DFT-PBE predicts that Co9WTa2 [R3m] has a density of states within about 0.4 eV of the Fermi level of 0.939 states/eV per atom. PBE+D3(BJ) predicts that W3NbS7Se [Pm] (+2% uniaxial strain along [100]) has a density of states within about 0.4 eV of the Fermi level of 0.230 states/eV per atom, an energy relative to the unstrained cell of 4.332 meV/atom and a uniaxial stress, positive in tension of 4.066 GPa.